[SCAN+rVV10] MoPt12In3 in P4/mmm: density of states within about 0.4 eV of the Fermi energy = 0.566 states/eV per atom
[DFT-HSE06] La3Te4 in I-43d: density of states within about 0.4 eV of the Fermi energy = 0.638 states/eV per atom
[MS2] trigonal Al3AuLa3Si2 in No. 157, neutral Al antisite on the Si site (AlSi), 27-atom cell: density of states within about 0.4 eV of the Fermi energy = 0.432 states/eV per atom
[DFT-HSE06] tetragonal Fe2B in I4/mcm, Au substituting for Fe, 1 in 16: density of states within about 0.4 eV of the Fermi energy = 0.286 states/eV per atom, spin polarization near the Fermi level = -12.40 %, net spin magnetisation per cell = 39.02 μ_B, maximum local spin moment = 2.962 μ_B
[DFT-PBEsol] tetragonal Sn3U in No. 123, neutral vacant Sn site (VSn) (site 2 of 2), 32-atom cell: density of states within about 0.4 eV of the Fermi energy = 1.718 states/eV per atom, spin polarization near the Fermi level = 1.22 %, net spin magnetisation per cell = 0.887 μ_B, maximum local spin moment = 1.923 μ_B
[mBEEF] monoclinic Al4Ga4N5As3 in No. 8, neutral vacant Ga site (VGa) (next to 2 N), 32-atom cell: density of states within about 0.4 eV of the Fermi energy = 0.146 states/eV per atom
[r²SCAN+SOC] In3GaSb4 in C2, neutral Sb vacancy (site 2 of 2), 24-atom cell: density of states within about 0.4 eV of the Fermi energy = 0.395 states/eV per atom
[DFT-r2SCAN] tetragonal Al4Ga2PdLa in No. 123: density of states within about 0.4 eV of the Fermi energy = 0.221 states/eV per atom
[DFT-HSE06] orthorhombic Sn2AuNi5 in No. 40: density of states within about 0.4 eV of the Fermi energy = 0.374 states/eV per atom
[DFT-PBEsol] cubic MgCa3Sr in No. 221, Li at the Mg position (LiMg), 1 in 6: density of states within about 0.4 eV of the Fermi energy = 1.114 states/eV per atom
[r²SCAN+D3(BJ)-ATM+SOC] La2Pd3CuAl4 in P-4m2, neutral Cu-on-Pd antisite (5-fold site), 30-atom cell: density of states within about 0.4 eV of the Fermi energy = 0.665 states/eV per atom
[rMS-RPBEl] PtNb2Se6 in C2/m: density of states within about 0.4 eV of the Fermi energy = 0.199 states/eV per atom
[DFT-r2SCAN] orthorhombic NiHf3C in No. 63: density of states within about 0.4 eV of the Fermi energy = 0.611 states/eV per atom
[DFT (LDA)] Y4InS2 in P21/m, Sn substituting for In, 1 in 4: density of states within about 0.4 eV of the Fermi energy = 0.649 states/eV per atom
[AM05] trigonal AlZnPd4Zr2 in No. 164: density of states within about 0.4 eV of the Fermi energy = 0.589 states/eV per atom
[DFT-r2SCAN] orthorhombic RhRuZr2 in No. 38: density of states within about 0.4 eV of the Fermi energy = 0.487 states/eV per atom, VRH shear modulus G = 58.77 GPa, Hill-averaged Young's modulus = 158.8 GPa, Hill-averaged Poisson ratio = 0.351, v_L (polycrystal) = 5.335 km s⁻¹, speed of sound (shear waves, polycrystal) = 2.555 km s⁻¹
[DFT-r2SCAN] AuInSn in P42/mmc: density of states within about 0.4 eV of the Fermi energy = 0.341 states/eV per atom
[optB88-vdW] monoclinic TiTa2HfO8 in No. 8, F at the O position (FO) (site 4 of 8), 1 in 24: density of states within about 0.4 eV of the Fermi energy = 0.198 states/eV per atom
[DFT-PBEsol] monoclinic Pt3SrP in No. 6, neutral vacant P site (VP), 30-atom cell: density of states within about 0.4 eV of the Fermi energy = 0.369 states/eV per atom
[DFT-r2SCAN] orthorhombic Pd2Ti4SiGe3 in No. 38: density of states within about 0.4 eV of the Fermi energy = 0.606 states/eV per atom, VRH shear modulus G = 85.01 GPa, Hill-averaged Young's modulus = 215.4 GPa, mixing enthalpy with respect to P4/mbm Ti2PdSi2 and P4/mbm Ti2PdGe2 = 1.632 meV per atom, Hill-averaged Poisson ratio = 0.267, v_L (polycrystal) = 6.185 km s⁻¹
[r²SCAN+SOC] Ti2WGe2 in P4/mbm, neutral N interstitial, 30-atom cell: density of states within about 0.4 eV of the Fermi energy = 0.500 states/eV per atom
[DFT-r2SCAN] tetragonal titanium aluminide in No. 141: density of states within about 0.4 eV of the Fermi energy = 0.642 states/eV per atom
[DFT-HSE06] cubic PtRh7 in No. 225, Co at the Pt position (CoPt), 1 in 4: density of states within about 0.4 eV of the Fermi energy = 0.872 states/eV per atom, maximum local spin moment = 2.434 μ_B
[vdW-DF] hexagonal Ga9Ir2Ba in No. 191: density of states within about 0.4 eV of the Fermi energy = 0.213 states/eV per atom
[EV93] tetragonal SnZn2Rh4Si in No. 123: density of states within about 0.4 eV of the Fermi energy = 0.323 states/eV per atom
[r²SCAN+D3(BJ)] monoclinic NbZr5C6 in No. 12, N at the C position (NC) (site 2 of 2), 1 in 18: density of states within about 0.4 eV of the Fermi energy = 0.214 states/eV per atom
[r²SCAN+rVV10] γ2-Al8Mn5 in No. 160, Cu at the Mn position (CuMn) (next to 7 Al and 5 Mn), 1 in 10: density of states within about 0.4 eV of the Fermi energy = 0.472 states/eV per atom, spin polarization near the Fermi level = -24.92 %, net spin magnetisation per cell = 24.79 μ_B, maximum local spin moment = 3.389 μ_B
[WC] hexagonal Sc4GaC2Bi in No. 187, neutral vacant Bi site (VBi), 32-atom cell: density of states within about 0.4 eV of the Fermi energy = 0.472 states/eV per atom
[DFT-HSE06] rhombohedral Cu3BaS3 in No. 148: density of states within about 0.4 eV of the Fermi energy = 0.471 states/eV per atom
[SOGGA] Sr2PtCu3Ge4 in C222: density of states within about 0.4 eV of the Fermi energy = 0.443 states/eV per atom
[DFT-PBEsol] MoP in P-6m2, Ru substituting for Mo, 1 in 27: density of states within about 0.4 eV of the Fermi energy = 0.395 states/eV per atom
[DFT-r2SCAN] monoclinic Pb2RuCaO6 in No. 14: density of states within about 0.4 eV of the Fermi energy = 0.213 states/eV per atom, spin polarization near the Fermi level = 66.35 %, maximum local spin moment = 1.568 μ_B